First-principles data

Calculations on the surface reaction SiClF2* → SiF2* + Cl* on the Si-terminated PtSi(011) surface (axes b < a < c) with r2SCAN+rVV10//rev-vdW-DF2 (remark: not checked against measurements) yield a reaction energy (each species adsorbed separately) of -0.27 eV.
Calculations on the reaction Si-N + NH3 → Si-NH2 + H-N of one molecule with one Si-N bond in amorphous Hf2Si2O5N2 network (a single 1.72 Å bond taken as typical, Si under attack has 2 Si–O and 2 Si–N bonds, leaving N bridges 3 Si with angles of 109° and 128° to the attacked bond) with rev-vdW-DF2 on r2SCAN+rVV10 geometries (remark: the same calculation in r2SCAN+rVV10 missed its lab check on reaction energies; a learned potential made the glass; other bonds change too; the search is unsure in glasses with a metal; the attacked bond doesn't fully break) yield a reaction energy (from the free gas and the empty glass, negative if favourable) of 1.50 eV.
Calculations on PH* → H* + P* on Si-terminated CoSi2(111) with RPBE//rev-vdW-DF2 (remark: not checked against measurements) yield a reaction energy (each species adsorbed separately) of -0.09 eV.
Calculations on the reaction Al-O + HF → Al-F + H-O of one molecule with one Al-O bond in amorphous Zr2Al2O7 network (single site chosen for a low-energy product: bond length 1.76 Å, Al under attack bound to 4 O, departing O bound to 3 Al with angles of 116° and 141° to that bond) with r2SCAN on r2SCAN+rVV10 geometries (remark: the same calculation in r2SCAN+rVV10 missed its lab check on reaction energies; a learned potential made the glass; other bonds change too; the search is unsure in glasses with a metal; the molecule splits at another bond first; the attacked bond doesn't fully break) yield a reaction energy (from the free gas and the empty glass, negative if favourable) of -1.14 eV.
Calculations on the bond scission of adsorbed Ru(C2H5)F4 that gives RuF4* and C2H5* on the Al-terminated (100) surface of RuAl with optB88-vdW//rev-vdW-DF2 (remark: this method puts whole depositions too far uphill) yield a reaction energy (each species adsorbed separately) of -0.25 eV.
Calculations on the SiHCH3* fragmentation step giving CH3* + SiH* on an W(110) slab with r2SCAN+rVV10//rev-vdW-DF2 (remark: not checked against measurements) yield a reaction energy (each species adsorbed separately) of -0.18 eV.
With rev-vdW-DF2//r2SCAN+rVV10, we obtain for the reaction Ru(EtCp)2 → C14H17Ru* + H* (by C-H scission; Ru(EtCp)2 = bis(ethylcyclopentadienyl)ruthenium) on amorphous WO3 with 4.1 × 10¹⁴ OH/cm² (model of W native oxide) (1.46 nm² periodic slab model) (remark: not checked against measurements; one patch of a glass that a learned potential made) a reaction energy (from the separated reactants to the adsorbed products) of 0.34 eV.
With RPBE//rev-vdW-DF2, we obtain for MoO(OH)Br2* + H* → MoOBr2* + H2O* on the Mo/N-terminated β-Mo2N(001) surface (remark: this method puts whole depositions too far uphill) a reaction energy (each species adsorbed separately) of 1.29 eV.
With rev-vdW-DF2//r2SCAN+rVV10, we obtain for the reaction [C4H9S]* + Ru(tmm)(CO)3 → [C4H9S]Ru(tmm)(CO)2* + CO (Ru(tmm)(CO)3 = tricarbonyl(trimethylenemethane)ruthenium) at a full inhibitor layer of butanethiol (bound by BuSH + OH* → C4H9S* + H2O; 5.2 per nm²) on a-InGaZnO4 with an OH site density of 6.9 sites/nm² (1.16 nm² periodic slab model) (remark: not checked against measurements; one patch of a glass that a learned potential made; the slab has a lower form) a reaction energy (from the separated reactants to the adsorbed products) of 2.61 eV and a reaction energy (from the separated reactants to the separated products) of 2.30 eV.
Calculations on cleavage of hydrogen from surface-bound CH3CCH3, with CH3CCH2 and H both staying adsorbed, on C54-TiSi2(111) terminated by silicon with r2SCAN+rVV10//rev-vdW-DF2 (remark: not checked against measurements) yield a reaction energy (each species adsorbed separately) of -0.31 eV.
Calculations on the reaction MoCl5 → MoCl4* + Cl* at a full inhibitor layer of acetylacetone (enol) (bound by Hacac → C5H7O2* + ½ H2; 3.4 per nm²), less one molecule per cell, on bare TiN(100) (1.78 nm² cell) with rev-vdW-DF2//r2SCAN+rVV10 (remark: not checked against measurements) yield a reaction energy (from the separated reactants to the adsorbed products) of -4.43 eV.
Calculations on the reaction cyclo[C(CH3)N(CH3)SiN(CH3)]* → SiN(C(CH3)(NCH3))(CH3)* on Ru(10-11) with rev-vdW-DF2 (remark: not checked against measurements) yield a reaction energy (each species adsorbed separately) of -0.69 eV.
With r2SCAN+rVV10, we obtain for the reaction Si-CH3 + HF → Si-F + CH4 of one molecule with one Si-CH3 bond in organosilicate glass (SiCOH) with one methyl group to three Si (modelled as Si30C10O55H30) (at one 1.83 Å bond picked as typical, with the attacked Si bonded to 3 O and 1 C, and the leaving C to 3 H and 1 Si at angles of 110°, 110° and 112° to the bond) (remark: this method missed its lab check on reaction energies; the glass is a bond-switching model) a reaction energy (from the free gas and the empty glass, with the by-product removed to the gas, negative if favourable) of -1.52 eV.
With optB88-vdW//rev-vdW-DF2, we obtain for the reaction N(CH3)2* → CH3NCH2* + H* on Al-terminated γ-TiAl(110) (remark: not checked against measurements) a reaction energy (each species adsorbed separately) of 0.16 eV.
With optB88-vdW//rev-vdW-DF2, we obtain for the bond scission of adsorbed CHCHCHCCH that gives CHCCH* and C2H2* on the Si-terminated (10-12) surface of TaSi2 (remark: not checked against measurements; the surface itself rearranges) a reaction energy (each species adsorbed separately) of -0.29 eV.
With optB88-vdW//rev-vdW-DF2, we obtain for the reaction MoO2Cl2* + Si* → MoO2Cl* + SiCl* on Si-terminated tetragonal MoSi2(112) precovered with 12.1 O per nm² (periodic surface cell of 1.24 square nanometres) (remark: this method puts whole depositions too far uphill; the surface itself rearranges; an adsorbed state may be short-lived; it may split as it lands; the layer rearranges into a higher form than its reference, and a lower one may exist; the layer rearranges into a lower form than its reference; the layer has a lower arrangement that the search missed; may include a further rebuilding of the surface) a reaction energy (each species adsorbed separately) of 0.20 eV.
With RPBE//r2SCAN+rVV10, we obtain for the reaction SiH2Cl* + H* → SiH2* + HCl(g) (elimination from an adsorbed fragment; the group's Cl leaves with the other site's H) at two bonded surface atoms (Ge-SiH2Cl and Ge-H) on H-covered Ge(110) surface, apart from the reacting sites (1.36 nm² simulation cell) (remark: not checked against measurements; other bonds change too) a reaction energy (to the separated products) of 1.74 eV, a reaction energy (to the adsorbed products, before desorption) of 1.74 eV and a desorption energy of the gaseous product of 0.00 eV.
Calculations on O2(ads) → 2 O(ads) on mixed-terminated (Al/Ir) IrAl(110) with RPBE//rev-vdW-DF2 (remark: not checked against measurements) yield a reaction energy (each species adsorbed separately) of -4.04 eV.
Calculations on MoOF3* → MoOF2* + F* on Mo(110) precovered with 10.7 O/nm² (periodic surface cell of 1.12 square nanometres) with r2SCAN+rVV10//rev-vdW-DF2 (remark: this method puts whole depositions too far uphill; the layer rearranges into a higher form than its reference, and a lower one may exist; an adsorbed state may be short-lived; the layer has a lower arrangement that the search missed) yield a reaction energy (each species adsorbed separately) of -0.24 eV.
With rev-vdW-DF2, we obtain for the reaction CH* → C* + H* on Ni/Si-terminated NiSi(010) (axes b < a < c) (remark: not checked against measurements) a reaction energy (each species adsorbed separately) of 0.46 eV.
With r2SCAN+rVV10//rev-vdW-DF2, we obtain for the bond-breaking step that turns adsorbed CHNH2 into adsorbed CHNH plus hydrogen adatom on Si/Ti-terminated Ti5Si3(0001) (remark: not checked against measurements; run without spin, with rev-vdW-DF2's change with spin added; the program warned about an electronic state) a reaction energy (each species adsorbed separately) of -1.79 eV.
Calculations on the reaction [C8H17S]* + Mo(CO)6 → [C8H17S]Mo(CO)5* + CO at a full inhibitor layer of 1-octanethiol (bound by OctSH + OH* → C8H17S* + H2O; 4.5 per nm²) on a-Al2O3 with an OH site density of 7.2 sites/nm² (1.11 nm² periodic slab model) with r2SCAN+rVV10 (remark: not checked against measurements; one patch of a glass that a learned potential made; the separated products may be too high; the slab has a lower form) yield a reaction energy (from the separated reactants to the separated products) of 1.68 eV.
With ωB97M-V//r2SCAN+rVV10, we obtain for the reaction O-H* + Hf(NMe2)4 → O-Hf(NMe2)3* + HNMe2 (Hf(NMe2)4 = tetrakis(dimethylamido)hafnium) at a full inhibitor layer of benzenethiol (bound by PhSH + OH* → C6H5S* + H2O; 4.2 per nm²) on a-HfO2 with an OH site density of 6.7 sites/nm² (1.19 nm² periodic slab model) (remark: not checked against measurements; a surface atom is drawn up, over an unknown barrier; one patch of a glass that a learned potential made) a reaction energy (from the separated reactants to the adsorbed products) of 0.97 eV.
With rev-vdW-DF2, we obtain for the Ir(CH2CHCH2)3* fragmentation step giving Ir(CH2CHCH2)2* + CH2CHCH2* on an Ir(111) slab (remark: this method puts whole depositions too far uphill) a reaction energy (each species adsorbed separately) of -3.16 eV.
With r2SCAN+rVV10, we obtain for the reaction Cl* + H* → HCl(g) (recombinative desorption) at the two atoms of one dimer (Ge-Cl and Ge-H) on H-terminated Si0.75Ge0.25(001)-(2×1) apart from the reaction site, pseudomorphically strained to Si (−1.0%) (2.36 nm² simulation cell) (remark: not checked against measurements; one random arrangement of the alloy) a reaction energy (to the separated products) of 2.17 eV, a reaction energy (to the adsorbed products, before desorption) of 1.86 eV and a desorption energy of the gaseous product of 0.31 eV.
Calculations on the CH3NC(CH3)NCH2* + O* → CH3NC(CH3)NCH* + OH* step on the (111) surface of Rh with rev-vdW-DF2 (remark: not checked against measurements) yield a reaction energy (each species adsorbed separately) of 0.26 eV.
Calculations on SiH3Cl* → SiH2Cl* + H* on Si-terminated TiSi(210) (b < c < a) with RPBE//rev-vdW-DF2 (remark: not checked against measurements) yield a reaction energy (each species adsorbed separately) of 0.03 eV.
With rev-vdW-DF2//r2SCAN+rVV10, we obtain for the reaction [C4H9S]* + AlMe3 → Me* + [C4H9S]AlMe2 (AlMe3 = trimethylaluminium) at a full inhibitor layer of butanethiol (bound by BuSH → C4H9S* + ½ H2; 6.1 per nm²) on clean Cu(111) surface (1.48 nm² periodic slab model) (remark: not checked against measurements) a reaction energy (from the separated reactants to the separated products) of 1.30 eV.
Calculations on the reaction O-H* + MoO2Cl2 → O-MoO2Cl* + HCl at a full inhibitor layer of bis(dimethylamino)dimethylsilane (bound by SiMe2(NMe2)2 + H* → SiC4H12N* + C2H7N; 2.1 per nm²), less one molecule per cell, on a-SiO2 with an OH site density of 4.1 sites/nm² (1.45 nm² periodic slab model) with optB88-vdW//r2SCAN+rVV10 (remark: not checked against measurements; one patch of a glass that a learned potential made; the reference layer relaxed to a lower form; the slab has a lower form) yield a reaction energy (from the separated reactants to the adsorbed products) of -0.11 eV and a reaction energy (from the separated reactants to the separated products) of 0.24 eV.
With RPBE//rev-vdW-DF2, we obtain for the reaction C2H2* → CHC* + H* on Pt(111) (remark: not checked against measurements) a reaction energy (each species adsorbed separately) of 0.79 eV.
Calculations on the reaction Y-O + H2O → Y-OH + H-O of one molecule with one Y-O bond in amorphous Y2O3 network (at one 2.27 Å bond picked for a low product and as typical, with the attacked Y bonded to 7 O, and the leaving O to 4 Y at angles of 93°, 123° and 133° to the bond) with r2SCAN+rVV10 (remark: this method missed its lab check on reaction energies; a learned potential made the glass; other bonds change too; the search is unsure in glasses with a metal; the attacked bond doesn't fully break) yield a reaction energy (from the free gas and the empty glass, negative if favourable) of -1.60 eV.
With rev-vdW-DF2, we obtain for the bond-breaking step that turns adsorbed CH3C(CH2)CH3 into adsorbed CH3C(CH2)CH2 plus hydrogen adatom on Al/Ni-terminated NiAl(110) (remark: not checked against measurements) a reaction energy (each species adsorbed separately) of 0.28 eV.